Calculated properties

[r2SCAN] cuprite cuprous oxide: top of the phonon bands (120-site supercell, without LO-TO splitting) = 648 cm-1
[r2SCAN] sinoite (disilicon dinitride oxide): top of the phonon bands (160-site supercell, without LO-TO splitting) = 1209 cm-1